DFT results

[PET-OMat-S (machine-learned potential)] Mg3CdSnO6 (R3m): shear modulus (Hill average) = 26.78 GPa, Young's modulus (Hill average) = 73.89 GPa, elastic constant C11 = 147.0 GPa, elastic constant C12 = 101.0 GPa, elastic constant C13 = 59.35 GPa, elastic constant C33 = 187.7 GPa
[r2SCAN] Mg2GeSe4 (Fd-3m, no. 227): shear modulus (Hill average) = 29.29 GPa, Young's modulus (Hill average) = 75.89 GPa, elastic constant C11 = 89.61 GPa, elastic constant C12 = 48.07 GPa, elastic constant C44 = 36.87 GPa, Poisson's ratio (Hill average) = 0.296
[PBEsol] La2GaAl4Si (Amm2, no. 38): shear modulus (Hill average) = 48.67 GPa, Young's modulus (Hill average) = 119.5 GPa, Poisson's ratio (Hill average) = 0.228, longitudinal speed of sound in a polycrystal = 5.352 km/s, transverse speed of sound in a polycrystal = 3.178 km/s, elastic Debye temperature = 380.8 K
[SevenNet-0 (machine-learned potential)] CsGaCl3 (Fm-3m): shear modulus (Hill average) = 11.06 GPa, Young's modulus (Hill average) = 28.31 GPa, energy relative to the Pm-3m structure = -34.54 meV/atom, Poisson's ratio (Hill average) = 0.279, longitudinal speed of sound in a polycrystal = 3.239 km/s, transverse speed of sound in a polycrystal = 1.792 km/s
[PET-OMAD-S (machine-learned potential)] ordered Hf0.75Ti0.25P (P-3m1, no. 164): shear modulus (Hill average) = 78.51 GPa, Young's modulus (Hill average) = 199.8 GPa, highest zone-centre vibration of the computed cell = 406.6 cm⁻¹, energy relative to the P3m1 order = 3.873 meV/atom, Poisson's ratio (Hill average) = 0.273, longitudinal speed of sound in a polycrystal = 5.379 km/s
[rigid-ion Morse (force field)] Al4ZrGeO10 (Amm2): shear modulus (Hill average) = 83.17 GPa, Young's modulus (Hill average) = 220.7 GPa, Poisson's ratio (Hill average) = 0.327, longitudinal speed of sound in a polycrystal = 8.686 km/s, transverse speed of sound in a polycrystal = 4.408 km/s, elastic Debye temperature = 672.4 K
[PET-OMat-S (machine-learned potential)] Ag2MnSiSe4 (I-4): shear modulus (Hill average) = 15.17 GPa, Young's modulus (Hill average) = 41.36 GPa, elastic constant C11 = 65.41 GPa, elastic constant C12 = 44.41 GPa, elastic constant C13 = 43.52 GPa, elastic constant C33 = 60.51 GPa
[PBEsol] LiFeC2O6 (R-3, no. 148) (remark: not the ground state): shear modulus (Hill average) = 43.48 GPa, Young's modulus (Hill average) = 108.8 GPa, elastic constant C11 = 192.2 GPa, elastic constant C12 = 47.71 GPa, elastic constant C13 = 28.04 GPa, elastic constant C33 = 100.5 GPa
[MACE-MPA-0+D3(BJ) (machine-learned potential)] BaSrCa2As2O (I4mm, no. 107): shear modulus (Hill average) = 33.39 GPa, Young's modulus (Hill average) = 82.26 GPa, elastic constant C11 = 102.3 GPa, elastic constant C12 = 34.45 GPa, elastic constant C13 = 23.89 GPa, elastic constant C33 = 93.00 GPa
[MACE-MPA-0 (machine-learned potential)] TiRuNiSi3 (Pm, no. 6): shear modulus (Hill average) = 49.13 GPa, Young's modulus (Hill average) = 134.0 GPa, Poisson's ratio (Hill average) = 0.364, longitudinal speed of sound in a polycrystal = 6.114 km/s, transverse speed of sound in a polycrystal = 2.829 km/s, elastic Debye temperature = 401.9 K
[PET-OMat-S (machine-learned potential)] Ag2ZnAlTe4 (Ama2): shear modulus (Hill average) = 10.28 GPa, Young's modulus (Hill average) = 28.42 GPa, highest zone-centre vibration of the computed cell = 296.3 cm⁻¹, energy relative to the I-4 order = 13.32 meV/atom, Poisson's ratio (Hill average) = 0.382, longitudinal speed of sound in a polycrystal = 3.145 km/s
[PBEsol] SnPb2Se3 (P-3m1, no. 164): shear modulus (Hill average) = 30.90 GPa, Young's modulus (Hill average) = 77.86 GPa, elastic constant C11 = 93.23 GPa, elastic constant C12 = 26.52 GPa, elastic constant C13 = 42.04 GPa, elastic constant C33 = 78.30 GPa